Relaxed structures from a DFT study of Ir on W's site at the 1/2⟨111⟩ edge dislocation in W (Im-3m)

They can include metastable forms and reference structures, such as a clean host or a free molecule. Learned potentials proposed many of the starting structures, and made any amorphous part.

The defect in the dipole's cell (IrW608), relaxed in PBEsol with the first 431 atoms held:
609
Lattice="39.8148 0 0 0.4843 31.2347 -2.5757 0 0 7.7272" pbc="T T T"
W 19.298 15.622 -1.289
W 0.711 15.689 -1.291
W 3.355 15.82 -1.294
W 16.659 15.759 -1.286
W 6.01 15.929 -1.294
W 14.012 15.882 -1.284
W 8.679 15.984 -1.291
W 11.351 15.967 -1.287
W 0.592 20.234 -1.29
W 19.429 20.182 -1.291
W 3.272 20.339 -1.292
W 16.762 20.297 -1.286
W 5.967 20.417 -1.292
W 11.377 20.444 -1.288
W 14.076 20.389 -1.286
W 8.672 20.455 -1.29
W 3.152 24.807 -1.289
W 16.925 24.777 -1.291
W 5.909 24.88 -1.291
W 8.663 24.918 -1.29
W 11.415 24.911 -1.289
W 14.168 24.861 -1.289
W 19.92 29.047 -1.291
W 40.011 29.091 -1.287
W 3.028 29.21 -1.289
W 17.08 29.177 -1.29
W 5.849 29.31 -1.29
W 14.257 29.289 -1.29
W 8.653 29.368 -1.291
W 11.45 29.361 -1.29
W 5.374 9.097 -0.057
W 7.901 9.272 -0.063
W 0.574 0.068 -0.001
W 17.627 0.074 -0.002
W 3.426 0.197 -0.001
W 14.772 0.211 -0.003
W 6.273 0.311 -0.003
W 11.928 0.324 0
W 9.102 0.365 -0.002
W 26.237 4.12 -0.001
W 29.012 4.095 0
W 31.789 4.123 0.001
W 23.455 4.192 0
W 34.573 4.195 0
W 20.657 4.295 0.002
W 37.372 4.295 -0.003
W 0.37 4.408 -0.006
W 17.84 4.415 0.005
W 3.21 4.536 -0.01
W 14.991 4.553 0.006
W 6.105 4.687 -0.01
W 12.079 4.715 -0.001
W 9.093 4.819 0
W 23.569 8.638 -0.002
W 26.292 8.576 -0.002
W 29.019 8.553 -0.001
W 31.748 8.574 0.001
W 34.474 8.634 0.002
W 20.855 8.729 0.001
W 37.193 8.722 -0.002
W 18.154 8.838 0.008
W 39.901 8.827 -0.008
W 2.76 8.949 -0.023
W 15.489 8.968 0.026
W 10.375 9.293 0.041
W 29.024 13.022 -0.001
W 31.713 13.048 0.002
W 23.664 13.137 -0.005
W 26.338 13.055 -0.004
W 34.39 13.124 0.003
W 37.052 13.234 0.002
W 21.007 13.252 -0.003
W 18.364 13.384 -0.001
W 39.701 13.363 0
W 2.523 13.502 -0.004
W 15.731 13.528 0.002
W 5.157 13.643 -0.005
W 7.801 13.742 -0.004
W 13.098 13.666 0.002
W 10.452 13.753 0
W 21.111 17.813 -0.002
W 18.472 17.949 0.001
W 39.592 17.923 -0.003
W 2.43 18.047 -0.005
W 5.097 18.148 -0.005
W 15.82 18.071 0.002
W 7.779 18.21 -0.003
W 10.468 18.217 0
W 13.151 18.166 0.002
W 18.644 22.481 -0.005
W 2.308 22.552 -0.002
W 5.031 22.632 -0.004
W 15.933 22.578 -0.001
W 7.758 22.681 -0.003
W 10.486 22.687 -0.001
W 13.212 22.651 0
W 18.875 26.91 -0.005
W 2.158 26.983 0
W 16.072 27.02 -0.002
W 4.952 27.076 -0.002
W 7.733 27.134 -0.003
W 10.508 27.145 -0.002
W 13.285 27.104 -0.001
W 38.972 31.217 -0.001
W 12.895 9.13 0.063
W 7.845 6.914 1.249
W 22.458 2.027 1.288
W 36.509 2.071 1.286
W 19.623 2.152 1.289
W 39.346 2.193 1.285
W 2.385 2.325 1.284
W 16.77 2.29 1.288
W 13.895 2.44 1.286
W 5.261 2.468 1.286
W 8.141 2.579 1.282
W 11.014 2.568 1.288
W 28.098 6.325 1.287
W 30.85 6.332 1.288
W 22.591 6.436 1.289
W 25.346 6.362 1.287
W 33.605 6.383 1.288
W 19.829 6.534 1.292
W 36.365 6.465 1.286
W 17.058 6.646 1.3
W 39.13 6.564 1.281
W 2.091 6.674 1.271
W 4.908 6.789 1.259
W 14.248 6.765 1.31
W 11.331 6.902 1.325
W 25.418 10.831 1.284
W 28.12 10.79 1.286
W 30.826 10.796 1.288
W 33.528 10.847 1.29
W 22.728 10.913 1.284
W 36.219 10.936 1.29
W 20.054 11.022 1.287
W 38.894 11.047 1.287
W 17.401 11.149 1.293
W 1.731 11.175 1.279
W 4.355 11.326 1.27
W 14.775 11.3 1.302
W 6.958 11.479 1.267
W 9.565 11.543 1.288
W 12.173 11.461 1.306
W 22.818 15.442 1.283
W 20.178 15.576 1.285
W 38.766 15.598 1.287
W 1.592 15.734 1.284
W 17.539 15.714 1.289
W 14.896 15.844 1.292
W 4.239 15.86 1.281
W 12.24 15.945 1.29
W 6.899 15.955 1.283
W 9.57 15.986 1.287
W 1.483 20.271 1.284
W 17.653 20.261 1.288
W 4.169 20.369 1.283
W 6.868 20.435 1.285
W 12.278 20.431 1.289
W 14.973 20.361 1.29
W 9.574 20.457 1.287
W 1.309 24.746 1.289
W 17.845 24.745 1.283
W 4.072 24.835 1.286
W 15.086 24.836 1.286
W 6.828 24.898 1.285
W 9.58 24.921 1.286
W 12.332 24.899 1.287
W 1.141 29.131 1.288
W 18.025 29.135 1.285
W 3.97 29.246 1.286
W 6.786 29.336 1.285
W 12.383 29.343 1.285
W 15.196 29.255 1.286
W 9.586 29.374 1.285
W 3.644 8.994 2.544
W 6.228 9.16 2.504
W 8.746 9.3 2.54
W 18.579 0.028 2.575
W 1.525 0.112 2.575
W 4.377 0.238 2.574
W 15.724 0.166 2.573
W 7.218 0.338 2.571
W 12.874 0.291 2.574
W 10.042 0.362 2.574
W 27.163 4.106 2.575
W 29.937 4.099 2.576
W 32.716 4.143 2.576
W 24.384 4.164 2.575
W 35.505 4.226 2.575
W 21.591 4.258 2.577
W 38.308 4.331 2.572
W 1.313 4.449 2.568
W 18.781 4.373 2.579
W 15.946 4.505 2.583
W 4.167 4.583 2.566
W 7.089 4.737 2.574
W 13.058 4.661 2.581
W 10.076 4.81 2.566
W 24.476 8.614 2.573
W 27.2 8.563 2.574
W 29.928 8.555 2.576
W 32.656 8.59 2.577
W 21.758 8.696 2.575
W 35.381 8.661 2.577
W 19.052 8.8 2.581
W 38.098 8.755 2.572
W 0.982 8.865 2.564
W 16.375 8.921 2.593
W 13.754 9.07 2.625
W 11.222 9.255 2.642
W 27.232 13.038 2.573
W 29.921 13.024 2.576
W 24.554 13.105 2.571
W 32.607 13.068 2.578
W 21.891 13.211 2.572
W 35.28 13.158 2.579
W 19.244 13.339 2.574
W 37.936 13.276 2.577
W 0.766 13.408 2.574
W 16.608 13.479 2.577
W 3.401 13.55 2.571
W 13.976 13.623 2.578
W 6.037 13.683 2.571
W 11.336 13.732 2.577
W 8.685 13.758 2.573
W 19.353 17.905 2.576
W 0.66 17.966 2.572
W 16.705 18.033 2.577
W 3.317 18.084 2.57
W 14.043 18.138 2.578
W 5.99 18.174 2.571
W 8.675 18.219 2.573
W 11.364 18.205 2.576
W 16.838 22.548 2.574
W 3.215 22.581 2.572
W 14.12 22.63 2.576
W 5.939 22.653 2.572
W 8.667 22.688 2.573
W 11.395 22.68 2.575
W 3.09 27.016 2.574
W 17.005 26.986 2.572
W 5.88 27.1 2.573
W 8.658 27.144 2.573
W 11.433 27.137 2.574
W 14.212 27.08 2.574
W 20.015 31.216 2.575
W 3.022 6.712 3.841
W 5.87 6.835 3.829
W 5.223 11.382 3.842
W 7.826 11.514 3.846
W 23.399 1.989 3.863
W 20.57 2.109 3.864
W 37.454 2.111 3.861
W 0.48 2.236 3.86
W 17.724 2.243 3.864
W 3.342 2.372 3.86
W 14.856 2.39 3.862
W 6.223 2.512 3.862
W 11.973 2.532 3.86
W 9.099 2.584 3.859
W 26.263 6.345 3.862
W 29.015 6.322 3.863
W 31.768 6.345 3.864
W 23.51 6.408 3.863
W 34.524 6.407 3.863
W 20.75 6.499 3.866
W 37.286 6.497 3.86
W 0.238 6.599 3.854
W 17.984 6.607 3.872
W 15.193 6.724 3.884
W 8.96 6.919 3.85
W 12.319 6.864 3.899
W 26.318 10.813 3.861
W 29.022 10.786 3.862
W 31.728 10.808 3.864
W 23.624 10.882 3.859
W 34.427 10.874 3.866
W 20.943 10.983 3.861
W 37.113 10.971 3.865
W 18.283 11.105 3.866
W 39.78 11.088 3.86
W 2.609 11.222 3.852
W 15.648 11.246 3.874
W 13.041 11.413 3.883
W 10.437 11.53 3.874
W 21.058 15.53 3.86
W 37.005 15.508 3.865
W 39.646 15.643 3.862
W 18.419 15.668 3.863
W 2.473 15.778 3.858
W 15.778 15.802 3.867
W 5.124 15.897 3.857
W 13.127 15.916 3.867
W 7.788 15.974 3.86
W 10.46 15.981 3.864
W 18.542 20.222 3.863
W 2.377 20.306 3.859
W 15.868 20.331 3.865
W 5.068 20.395 3.859
W 7.77 20.447 3.861
W 13.178 20.412 3.865
W 10.476 20.453 3.863
W 18.767 24.71 3.857
W 2.231 24.778 3.863
W 16.005 24.808 3.861
W 4.99 24.859 3.861
W 7.746 24.911 3.861
W 10.498 24.919 3.862
W 13.25 24.882 3.862
W 18.971 29.092 3.86
W 2.086 29.171 3.863
W 16.137 29.217 3.861
W 4.91 29.28 3.861
W 13.319 29.319 3.861
W 7.72 29.356 3.861
W 10.518 29.371 3.861
W 16.676 0.12 5.149
W 5.325 0.277 5.149
W 13.822 0.253 5.149
W 8.161 0.356 5.148
W 36.438 4.259 5.149
W 39.246 4.369 5.146
W 2.259 4.491 5.142
W 5.133 4.634 5.141
W 11.078 4.768 5.137
W 25.384 8.593 5.149
W 39.001 8.79 5.146
W 1.873 8.905 5.135
W 4.513 9.043 5.108
W 7.064 9.223 5.073
W 28.128 13.027 5.149
W 25.445 13.078 5.147
W 22.777 13.173 5.147
W 20.125 13.295 5.148
W 1.645 13.455 5.149
W 4.278 13.598 5.146
W 6.918 13.717 5.147
W 1.544 18.008 5.147
W 4.206 18.118 5.146
W 6.884 18.195 5.147
W 17.742 22.515 5.148
W 4.122 22.608 5.147
W 6.848 22.669 5.148
W 17.939 26.949 5.147
W 6.806 27.119 5.148
W 9.583 27.148 5.149
W 15.141 27.052 5.149
W 39.438 0.025 5.15
W 2.475 0.155 5.151
W 10.984 0.347 5.151
W 25.311 4.14 5.151
W 28.088 4.098 5.151
W 30.863 4.108 5.152
W 22.524 4.224 5.152
W 33.644 4.167 5.151
W 19.72 4.334 5.154
W 16.896 4.459 5.158
W 14.028 4.606 5.156
W 8.095 4.783 5.159
W 28.11 8.556 5.15
W 30.838 8.562 5.152
W 33.565 8.611 5.153
W 22.663 8.666 5.15
W 36.287 8.69 5.151
W 19.952 8.763 5.154
W 17.263 8.878 5.163
W 14.616 9.017 5.187
W 12.057 9.2 5.225
W 9.556 9.3 5.156
W 30.817 13.033 5.152
W 33.499 13.094 5.154
W 36.167 13.195 5.154
W 38.819 13.319 5.152
W 17.486 13.431 5.151
W 14.854 13.577 5.154
W 12.218 13.703 5.154
W 9.568 13.762 5.15
W 20.233 17.86 5.15
W 17.589 17.992 5.153
W 14.932 18.106 5.154
W 9.572 18.221 5.15
W 12.259 18.189 5.153
W 1.403 22.52 5.151
W 15.027 22.606 5.151
W 9.577 22.69 5.15
W 12.304 22.668 5.151
W 1.223 26.947 5.152
W 4.022 27.047 5.15
W 12.358 27.123 5.15
W 20.968 31.17 5.151
W 21.515 2.067 6.44
W 18.675 2.197 6.44
W 38.399 2.151 6.436
W 1.431 2.28 6.436
W 15.814 2.339 6.439
W 4.301 2.42 6.437
W 12.933 2.49 6.436
W 7.182 2.55 6.436
W 10.057 2.582 6.439
W 27.181 6.332 6.438
W 29.933 6.325 6.439
W 24.428 6.383 6.439
W 32.686 6.362 6.44
W 35.444 6.435 6.438
W 21.671 6.467 6.441
W 38.208 6.53 6.435
W 1.163 6.636 6.426
W 18.907 6.569 6.446
W 3.961 6.749 6.413
W 6.849 6.882 6.393
W 27.219 10.799 6.437
W 29.924 10.788 6.439
W 32.629 10.825 6.441
W 21.835 10.947 6.436
W 24.52 10.855 6.435
W 35.324 10.903 6.442
W 38.005 11.008 6.439
W 0.849 11.131 6.433
W 19.167 11.063 6.44
W 16.523 11.196 6.447
W 3.483 11.273 6.424
W 6.089 11.435 6.417
W 8.694 11.537 6.429
W 21.938 15.485 6.435
W 37.886 15.553 6.44
W 16.128 6.685 6.456
W 13.293 6.811 6.466
W 10.273 6.922 6.451
W 13.906 11.357 6.457
W 11.304 11.501 6.455
W 29.904 19.725 -1.262
W 27.299 19.758 -1.292
W 32.512 19.799 -1.263
W 24.69 19.888 -1.303
W 22.073 20.046 -1.296
W 35.118 19.966 -1.272
W 37.75 20.109 -1.283
W 28.257 24.32 -1.277
W 25.283 24.432 -1.318
W 34.64 24.49 -1.263
W 22.46 24.557 -1.304
W 37.439 24.605 -1.279
W 0.389 24.713 -1.285
W 19.687 24.674 -1.296
W 28.524 28.66 -1.311
W 31.407 28.691 -1.303
W 25.657 28.755 -1.295
W 34.29 28.817 -1.294
W 22.777 28.906 -1.292
W 37.164 28.962 -1.289
W 31.756 24.361 -1.239
W 26.538 22.051 -0.055
W 30.48 26.506 -0.061
W 26.381 17.546 0
W 29.028 17.492 0.006
W 31.677 17.529 0.008
W 34.318 17.641 0.007
W 23.743 17.667 -0.002
W 36.952 17.785 0.002
W 29.029 22.022 0.028
W 23.975 22.223 -0.031
W 34.093 22.194 0.048
W 36.73 22.334 0.016
W 21.33 22.365 -0.012
W 39.414 22.45 0.004
W 27.484 26.481 0.008
W 24.556 26.641 -0.011
W 33.458 26.601 0.004
W 21.696 26.785 -0.008
W 36.339 26.751 0.005
W 39.166 26.873 0.002
W 27.609 30.893 -0.008
W 30.43 30.883 -0.003
W 24.772 30.99 -0.004
W 33.266 30.962 -0.005
W 21.919 31.125 0
W 36.118 31.085 -0.004
W 31.545 22.006 0.081
Ir 30.055 24.25 1.157
W 25.277 1.923 1.285
W 28.078 1.868 1.284
W 30.874 1.886 1.284
W 33.684 1.96 1.287
W 25.47 15.329 1.284
W 28.136 15.266 1.287
W 30.806 15.272 1.292
W 33.471 15.346 1.294
W 36.123 15.463 1.291
W 28.165 19.735 1.282
W 25.555 19.829 1.272
W 30.767 19.75 1.316
W 33.376 19.855 1.312
W 22.947 19.996 1.278
W 35.991 20.016 1.299
W 20.313 20.138 1.284
W 38.633 20.152 1.29
W 26.241 24.372 1.251
W 32.768 24.384 1.331
W 23.4 24.518 1.267
W 35.596 24.53 1.308
W 20.609 24.636 1.278
W 38.36 24.642 1.295
W 29.489 28.641 1.273
W 26.615 28.71 1.279
W 32.369 28.726 1.279
W 23.734 28.857 1.283
W 35.252 28.867 1.285
W 20.869 29.001 1.285
W 38.115 29.006 1.288
W 27.371 21.977 2.535
W 24.841 22.171 2.537
W 28.508 26.379 2.55
W 27.263 17.516 2.577
W 29.912 17.492 2.581
W 24.622 17.622 2.575
W 32.557 17.562 2.583
W 35.196 17.69 2.582
W 21.989 17.764 2.574
W 37.831 17.831 2.576
W 29.866 21.995 2.621
W 34.967 22.244 2.607
W 22.22 22.321 2.559
W 19.543 22.443 2.57
W 37.621 22.374 2.588
W 0.501 22.486 2.577
W 31.496 26.495 2.552
W 25.525 26.583 2.563
W 22.645 26.74 2.565
W 34.427 26.652 2.577
W 37.287 26.796 2.583
W 19.812 26.871 2.57
W 40.102 26.911 2.577
W 28.552 30.871 2.568
W 31.374 30.899 2.571
W 25.721 30.95 2.572
W 34.216 31 2.572
W 22.87 31.078 2.575
W 37.069 31.129 2.573
W 32.39 22.064 2.667
W 27.215 24.332 3.827
W 24.333 24.477 3.846
W 21.533 24.598 3.848
W 27.582 28.654 3.842
W 26.212 1.899 3.861
W 29.008 1.868 3.862
W 31.808 1.904 3.861
W 34.624 1.995 3.862
W 26.358 15.303 3.861
W 29.026 15.261 3.865
W 31.696 15.29 3.869
W 23.702 15.401 3.859
W 34.357 15.382 3.87
W 29.033 19.709 3.874
W 26.427 19.79 3.853
W 31.633 19.769 3.888
W 23.822 19.945 3.852
W 34.246 19.91 3.883
W 21.194 20.094 3.858
W 36.869 20.064 3.872
W 39.52 20.193 3.864
W 30.76 24.318 3.915
W 33.694 24.447 3.893
W 36.51 24.567 3.881
W 39.284 24.678 3.868
W 30.452 28.65 3.85
W 24.696 28.804 3.858
W 33.328 28.767 3.853
W 36.207 28.915 3.862
W 21.823 28.955 3.86
W 39.064 29.05 3.865
W 22.866 17.716 5.148
W 28.224 21.97 5.124
W 25.698 22.112 5.106
W 23.102 22.275 5.129
W 20.44 22.405 5.142
W 29.48 26.4 5.126
W 26.502 26.524 5.14
W 32.479 26.545 5.148
W 23.595 26.693 5.142
W 20.753 26.829 5.144
W 26.665 30.917 5.141
W 29.491 30.869 5.143
W 32.321 30.928 5.146
W 23.821 31.034 5.15
W 35.167 31.042 5.147
W 38.02 31.173 5.149
W 28.145 17.5 5.154
W 30.793 17.505 5.16
W 25.501 17.582 5.152
W 33.437 17.6 5.157
W 36.074 17.737 5.156
W 38.711 17.877 5.15
W 30.708 21.969 5.23
W 33.232 22.139 5.218
W 35.843 22.29 5.175
W 38.514 22.414 5.158
W 35.386 26.704 5.159
W 38.226 26.834 5.155
W 27.146 1.881 6.436
W 29.94 1.871 6.436
W 32.745 1.93 6.437
W 24.339 1.954 6.437
W 35.565 2.032 6.438
W 27.247 15.28 6.438
W 29.916 15.263 6.442
W 32.584 15.316 6.446
W 24.585 15.364 6.434
W 35.24 15.422 6.444
